Compound & Symmetry & System & Functional & Result \\
\hline
SnGe3HfSiN8 & No. 6 & uniaxially strained by +1.5% along [100], zero transverse strain & MACE-MPA-0 (machine-learned potential) & strain energy per atom 1.311 meV per atom; uniaxial tensile stress (negative in compression) 2.110 GPa \\
intermetallic BaZn2Sn2 & No. 129 & ε_biax = +1% in the (001) plane & PET-OMat-S (machine-learned potential) & strain energy per atom 0.935 meV per atom; average of the two in-plane principal stresses (tension taken as positive) 0.585 GPa \\
indium gallium telluride In5Ga3Te8 & No. 5 & under +0.75% shear between [100] and [010] & GGA-PBEsol & strain energy per atom 0.094 meV per atom; shear stress τ 0.136 GPa \\
GeSiO4 & No. 65 & under biaxial strain of +3% in the (001) plane, other dimensions fixed & WC & strain energy per atom 23.24 meV per atom; average of the two in-plane principal stresses (tension taken as positive) 13.30 GPa \\
alpha-Si3N4 & - & ε_biax = -0.5% in the (0001) plane & PET-MAD-S 1.6 (machine-learned potential) & strain energy per atom 0.777 meV per atom; average of the two in-plane principal stresses (tension taken as positive) -2.408 GPa \\
Mg2GeSiO6 & No. 146 & ε_biax = +1% in the (0001) plane & MACE-MPA-0 (machine-learned potential) & strain energy per atom 2.790 meV per atom; average of the two in-plane principal stresses (tension taken as positive) 4.608 GPa \\
indium gallium nitride In5GaN6 & No. 156 & uniaxial [0001] strain of -0.5% & GFN1-xTB (tight binding) & strain energy per atom 0.145 meV per atom; uniaxial tensile stress (negative in compression) -0.558 GPa \\
SiO2 & P6422 & -0.5% uniaxial strain along [11-20] & r²SCAN & strain energy per atom 0.192 meV per atom; uniaxial tensile stress (negative in compression) -0.668 GPa \\
β-SrSi2 & - & ε_biax = -1.5% in the (110) plane & PET-OMat-S (machine-learned potential) & strain energy per atom 4.610 meV per atom; average of the two in-plane principal stresses (tension taken as positive) -2.141 GPa \\
nickel indium arsenide Ni6InAs & No. 123 & ε_biax = +2.4% in the (100) plane & MACE-MPA-0 (machine-learned potential) & strain energy per atom 7.920 meV per atom; average of the two in-plane principal stresses (tension taken as positive) 3.897 GPa \\
magnesium thallium hydride MgTlH3 & No. 221 & ε_biax = +1% in the (110) plane & GGA-PBE & strain energy per atom 0.600 meV per atom; average of the two in-plane principal stresses (tension taken as positive) 0.883 GPa \\
LiAgTaNbO6 & No. 146 & uniaxial [1-100] strain of +1% & GGA-PBEsol & strain energy per atom 0.483 meV per atom; uniaxial tensile stress (negative in compression) 1.508 GPa \\
Ga3PSb2 & No. 44 & ε_biax = -3.6% in the (010) plane & r2SCAN+rVV10 & strain energy per atom 30.77 meV per atom; average of the two in-plane principal stresses (tension taken as positive) -5.430 GPa \\
ZrNbN2 & P3m1 & +2.25% shear strain between [11-20] and [1-100] & PET-MAD-S 1.6 (machine-learned potential) & strain energy per atom 1.886 meV per atom; shear stress τ 2.369 GPa \\
Al2PAs & R3m & +3% uniaxial strain along [0001] & GGA-PBEsol & strain energy per atom 8.000 meV per atom; uniaxial tensile stress (negative in compression) 4.000 GPa \\
manganese hafnium titanium oxide Mn2HfTiO6 & No. 146 & ε_biax = +1% in the (0001) plane & SevenNet-l3i5 (machine-learned potential) & strain energy per atom 2.155 meV per atom; average of the two in-plane principal stresses (tension taken as positive) 2.950 GPa \\